DFT results

Crystal; Symmetry; Functional; Bulk elastic modulus [GPa]
RbKBr2F2; Cmcm; HSE06; 20